crystal, method, remark, adsorption energy relative to the free atom (negative = bound) [eV]
Si/1T-HfSe2 monolayer (single adatom), HSE06+D3(BJ)//r2SCAN+rVV10, not checked against measurements; the program warned about an electronic state; may depend on the cell and k-mesh, -2.351